Computed values

CuSr₂Cl₄I₂ [I4/mmm], 1.5 GPa by r2SCAN+SOC -> N(E) within ~0.2 eV of EF 0.309 states/eV per atom
V₃AlNaO₈ [Cm] by PBE+U -> net spin moment 0.23 μB per atom
L10 FePd by CHGNet 0.3.0 (machine-learned potential) (remark: doubtful: it relaxed to a cell whose proportions differ from the given one's by over 8%) -> bulk modulus B 121 GPa
SnGeSi₆ [P4̄2m] by PBEsol -> frequency of the lowest Γ-point optical mode (negative values denote imaginary frequencies) 75.80 cm⁻¹
GaPd₅As [P4/mmm], +1% [110] uniaxial strain, lateral dimensions fixed by PBEsol -> mean NN distance 2.562 angstrom, distance from gallium to the closest atom in its first coordination shell 2.745 angstrom, maximum first-shell bond length around gallium 2.808 angstrom
CuNiV [Imm2], under uniaxial strain of -1.5% in the [001] direction by r2SCAN (remark: doubtful: it includes the strain energy of another functional's geometry) -> energy difference ΔE with respect to the unstrained lattice 3.138 meV atom⁻¹
AlGa₂Sb₃ [P3m1] by PBEsol -> volume per atom 28.7 Å³/atom
rock-salt TiC [Fm3̄m] by PBE -> bulk modulus B 250 GPa [observed: bulk modulus 242 GPa (NaCl structure, from elastic constants)]